DFT results

Q: What does r2SCAN, with faces that PET-OMat relaxed and DFT didn't give for Y2Os2I (No. 187) (face: (0 0 1))?
A: The formation energy ΔEf of a 5 nm nanocrystal, based on slabs optimized with a machine-learning force field alone is -0.503 eV per atom.